DFT results

LiAsCr4O8 in Imm2 | DFT (PBEsol) | conduction-band effective mass: 0.86 m0
BaSrMn2O6 in P-6m2, -2.4% uniaxial strain along [1-100] | r2SCAN meta-GGA (remark: not the ground state) | conduction-band effective mass: 0.94 m0
rutile-type CaBr2 in P42/mnm, at 2 GPa | GLLB-SC | conduction-band effective mass: 0.49 m0
In2AlAs3 in Pm, +2.4% uniaxial strain along [100] | r2SCAN meta-GGA | conduction-band effective mass: 0.05 m0
monoclinic AlNbO4 in C2/m | DFT (PBE) | conduction-band effective mass: 1.28 m0
VReS4, sheet, +1% biaxial strain in its plane | DFT (PBEsol) | conduction-band effective mass: 0.51 m0
Ba2MgCl4I2 in I4/mmm, at 1.5 GPa | DFT (PBEsol) | conduction-band effective mass: 0.60 m0
Pb2MgSe2Te in P-3m1 | DFT (PBEsol) | conduction-band effective mass: 0.20 m0
Se in P3121 | SCAN | conduction-band effective mass: 0.12 m0
Al7GaN8 in P3m1 | LAK | conduction-band effective mass: 0.35 m0
ZnSnPbCl6 in P312, on the lattice of CdSnPbCl6 | DFT (PBE) | conduction-band effective mass: 0.34 m0
ordered InTe0.25Se0.5S0.25 in P3m1 | r2SCAN meta-GGA | conduction-band effective mass: 0.10 m0
ordered Sn0.5Ge0.5S0.5Se0.5, 2D sheet, +2% uniaxial strain along a shortest lattice vector, other dimensions held | GLLB-SC (remark: doubtful) | conduction-band effective mass: 0.18 m0
BaSrHfSnO6 in Pmmm, -1.6% uniaxial strain along [010] | DFT (PBEsol) | conduction-band effective mass: 0.35 m0
Hf2ZrS6 in P-3m1 | PBE+D3(BJ) | conduction-band effective mass: 0.60 m0
ordered Mg0.25Cd0.5Zn0.25S in R3m | DFT-LDA | conduction-band effective mass: 0.15 m0